{"compound": "Ba2C3", "space_group": "Pnnm", "system": "N on C's site", "method": "the study of a defect (r²SCAN, against HSE06's band edges)", "mid-gap defect formation energy in the most favourable chemical-potential limit [eV]": -0.31}
{"compound": "Bi₄Te₄O₁₂ICl₃", "space_group": "P1", "system": "antimony substituting for tellurium", "method": "the study of a defect (r²SCAN+rVV10, against HSE06's band edges)", "mid-gap defect formation energy in the most favourable chemical-potential limit [eV]": 1.00}
{"compound": "CdLi₄Te₃", "space_group": "C222₁", "system": "antimony substituting for tellurium", "method": "the study of a defect (r²SCAN+rVV10, against HSE06's band edges)", "mid-gap defect formation energy in the most favourable chemical-potential limit [eV]": 0.76}
{"compound": "Be₁₂GeSi₈B₃C₉N₃", "space_group": "P6₃cm", "system": "hydrogen interstitial", "method": "the study of a defect (r²SCAN, against HSE06's band edges)", "mid-gap defect formation energy in the most favourable chemical-potential limit [eV]": 2.44}
{"compound": "Ag2BiCl2F3", "space_group": "P-1", "system": "Ag vacancy", "method": "the study of a defect (r²SCAN, against HSE06's band edges, with one trapped carrier's self-interaction removed)", "mid-gap defect formation energy in the most favourable chemical-potential limit [eV]": 0.20}
{"compound": "ZnCuLiTe₂", "space_group": "P3m1", "system": "hydrogen interstitial", "method": "the study of a defect (r²SCAN+rVV10, against HSE06's band edges)", "mid-gap defect formation energy in the most favourable chemical-potential limit [eV]": 1.52}
{"compound": "MgPbCaTe₃", "space_group": "C2/m", "system": "hydrogen interstitial", "method": "the study of a defect (r²SCAN, against HSE06's band edges)", "mid-gap defect formation energy in the most favourable chemical-potential limit [eV]": 1.89}
{"compound": "Be3Ge2SiAs6", "space_group": "Fdd2", "system": "interstitial H", "method": "the study of a defect (r²SCAN+rVV10, against HSE06's band edges)", "mid-gap defect formation energy in the most favourable chemical-potential limit [eV]": 2.15}